BEEF-vdW on rev-vdW-DF2 geometries predicts that an ordered monolayer of the amine C6H7N (R-NH2 → RNH2*, R = phenyl) on clean Ni(111) (packing density 4.81 molecules/nm², 2 per supercell) (remark: this kind of calculation missed its lab check; such changes were mostly too negative) has a ΔWF upon coating of -2.60 eV. r²SCAN+rVV10 on rev-vdW-DF2 geometries predicts that an ordered monolayer of the alcohol C12H26O (R-OH → RO* + H*, R = dodecyl, H* on a surface anion) on bare tetragonal SrTiO3(001), SrO-ended (4.95 molecules per nm², 3 per cell) (remark: this kind of calculation missed its lab check; such changes were mostly too negative) has a coating-induced work function change Δφ from the vacuum level shift under flat-band conditions of 1.96 eV. optB88-vdW on rev-vdW-DF2 geometries gives an ordered monolayer of the thiol C6H6S (R-SH → RS* + H*, R = phenyl, H* on a surface anion) on clean (1-102) facet of α-phase Al₂O₃ (packing density 4.11 molecules/nm², 2 per supercell) (remark: this kind of calculation missed its lab check; such changes were mostly too negative) a coating-induced work function change Δφ from the vacuum level shift under flat-band conditions of 0.33 eV. r²SCAN+rVV10 on rev-vdW-DF2 geometries gives an ordered monolayer of the sulfonic acid C8H18O3S (R-SO3H → RSO3* + ½ H2, R = octyl) on clean Ir(111) (packing density 3.93 molecules/nm², 1 per supercell) (remark: this kind of calculation missed its lab check; such changes were mostly too negative) a ΔWF upon coating of -0.32 eV. r²SCAN+rVV10 on rev-vdW-DF2 geometries predicts that an ordered monolayer of the phosphonic acid C6H7O3P (R-PO(OH)2 → RPO3H* + H*, R = phenyl, H* on a surface anion) on bare GaN(10-10) surface (packing density 4.06 molecules/nm², 2 per supercell) (remark: this kind of calculation missed its lab check; such changes were mostly too negative; protons moved, so the layer isn't quite the equation's product) has a coating-induced work function change Δφ from the vacuum level shift under flat-band conditions of -0.01 eV.